Task: estimate the revTPSS result for a neutral Ru vacancy (next to 6 Ru and 8 Ta) in Ta2Ru3 (space group I4/mmm) (25-atom cell, Ru-rich) (remark: doubtful: it includes the strain energy of another functional's geometry).
Answer: formation enthalpy 2.20 eV

Q: What does vdW-DF2 give for a neutral K vacancy in K2CdN12 (space group C2/m) (45-atom cell) (remark: doubtful)?
A: The net μ_spin per cell is 1 μB.

Q: What does DFT-PBEsol give for the (112̄0) face of copper aluminum selenide (CuAlSe₂) (space group R3m) (11.9 Å thick layer)?
A: The surface energy per unit area is 0.27 J m-2.

Q: What does optB88-vdW give for the (010) face of In₂MgSr₈ (space group Immm) (9.6 Å thick layer)?
A: The DOS within ~0.2 eV of E_F is 0.891 states/eV per atom.

Q: What does SevenNet-0 (machine-learned potential) give for Pt₄TaV₃ (space group Fmm2)?
A: The mean atomic volume is 15.1 Å3/atom.

Q: What does WC give for the neutral point defect v(Ca) (next to 6 Au, 2 Ca and 6 Sn) in Au₃Ca₂Sn₂ (space group C2/m) (42-atom simulation cell, with respect to the elemental phases) (remark: doubtful: it includes the strain energy of another functional's geometry)?
A: The formation enthalpy is 3.57 eV.

Q: What does hybrid DFT (HSE06) give for B₃GaIn₄Sb₈ (space group P3m1)?
A: The computed electronic band gap is 0.00 eV.

Task: estimate the DFT-PBEsol result for a neutral Pb-on-Se antisite (site 4 of 4) in MgPb2Se3 (space group P-3m1) (48-atom cell).
Answer: computed energy gap between occupied and unoccupied states 0.000 eV

Task: estimate the DFT (r2SCAN) result for the (100) face of Pd₃Se₂ (space group Cmcm) (3.6 Å thick layer).
Answer: E_vac − E_F 4.99 eV

Task: estimate the DFT (LDA) result for a neutral Sn-on-Ni antisite (site 1 of 3) in Sr2Ni4SnSb3 (space group P-4m2) (30-atom cell, from the pure elements) (remark: doubtful: it includes the strain energy of another functional's geometry).
Answer: formation enthalpy 0.87 eV

Task: estimate the vdW-DF3-opt2 result for the point defect In(Cd) (site 2 of 2) in AlBiCd₂O₆ (space group R3) (1/8 substitution).
Answer: computed widest gap in the density of states around E_F 1.837 eV and computed energy gap between occupied and unoccupied states 0.000 eV

Task: estimate the DFT-PBEsol result for the (100) face of Co₂LaP₂ (space group P4/nmm) (4.0 Å thick layer).
Answer: computed electronic band gap 0.00 eV
In the lab, bulk Co2LaP2 (I4/mmm) shows a band gap of 0 eV (a metal, no gap).

Q: What does hybrid DFT (HSE06) give for BiSb₅Te₈ (space group Immm)?
A: The formation energy from the elements is -0.07 eV/atom.

Task: estimate the vdW-DF3-opt1 result for a (110) thin film of Al₅RhRu₄ (slab thickness ca. 9 Å, Miller indices {310} referred to the underlying cubic lattice).
Answer: E_vac − E_F 4.42 eV

Task: estimate the rVV10 result for a neutral Sn-on-Te antisite in HfSnS2Te2 (space group P-3m1) (24-atom cell, from the pure elements).
Answer: formation enthalpy 1.89 eV

Q: What does hybrid DFT (HSE06) give for Bi₂KO₆Sb (space group R3)?
A: The computed widest gap in the density of states around E_F is 3.759 eV and the computed energy gap between occupied and unoccupied states is 3.759 eV.

Q: What does vdW-DF2 give for the (101̄0) face of Ge₂Ru₃Sc₃Si (space group P6̄2m) (6.0 Å thick layer)?
A: The computed electronic band gap is 0.00 eV.

Task: estimate the DFT-PBEsol result for Co₈Sc₄TiZr₃ (space group Pm3̄m).
Answer: mean atomic volume 14.6 Å3/atom

Q: What does hybrid DFT (HSE06) give for the (110) face of PPd₂ (space group Cmc2₁) (7.9 Å thick layer)?
A: The DOS within ~0.2 eV of E_F is 0.356 states/eV per atom.

Task: estimate the vdW-DF-cx result for Al4Te3S3 (space group Cm) (remark: doubtful: it includes the strain energy of another functional's geometry).
Answer: mixing energy relative to Al₂S₃ and Al₂Te₃ in the I41md structure -33.92 meV atom⁻¹

Q: What does DFT-PBEsol give for Fe₈Hf₂TaZr (space group P3m1)?
A: The formation energy from the elements is -0.30 eV/atom.

Task: estimate the DFT (r2SCAN) result for SrCa2Zn5Ga4 (space group C2).
Answer: mean atomic volume 19.3 Å3/atom

Q: What does DFT (r2SCAN) give for the (101̄1) face of AlCa₄Ga₂ (space group R3̄m) (4.4 Å thick layer)?
A: The surface energy per unit area is 0.74 J m-2.

Q: What does DFT (r2SCAN) give for CoGa₄Rh₃ (space group P4/mmm)?
A: The DOS within ~0.2 eV of E_F is 0.279 states/eV per atom, the spin polarization near the Fermi level is 31.55 % and the largest local magnetic moment (spin contribution) is 1.086 μB.

Q: What does DFT-PBEsol give for the (100) face of tetragonal strontium iron rhenium oxide (5.5 Å thick layer)?
A: The total magnetic moment per atom is 0.30 μB/atom.

Task: estimate the DFT (r2SCAN) result for Ca₄O₆Ru (space group R3̄c).
Answer: formation energy from the elements -2.71 eV/atom

Task: estimate the DFT (r2SCAN) result for the (100) face of AsBaCaCdP (space group Cmc2₁) (8.7 Å thick layer).
Answer: conduction band minimum below the vacuum level 2.69 eV

Q: What does PET-OMat-S (machine-learned potential) give for CoNi₃Pd₃ (space group Imm2)?
A: The bulk modulus B is 173 GPa.

Q: What does DFT-PBEsol give for the neutral point defect v(Ge) (site 5 of 5) in Ge₅S₂Se₂Te (space group Cm) (30-atom simulation cell, with respect to the elemental phases)?
A: The formation enthalpy is 0.43 eV.

Q: What does r2SCAN+rVV10 give for the neutral point defect Pb(Se) in MgPbSSe (space group P6̄m2) (32-atom simulation cell, with respect to the elemental phases) (remark: doubtful)?
A: The formation enthalpy is 3.47 eV.

Q: What does PBEsol+D3(BJ) give for the point defect Ge(Si) in wurtzite-stannite Cu₂MgS₄Si (1/4 substitution) (remark: doubtful: it includes the strain energy of another functional's geometry)?
A: The ΔE_sub is 1.01 eV.

Task: estimate the DFT (r2SCAN) result for Al₇As₄InP₄ (space group Pm).
Answer: lattice parameter a 6.876 angstrom, length of lattice vector b 3.973 angstrom and lattice parameter c 13.07 angstrom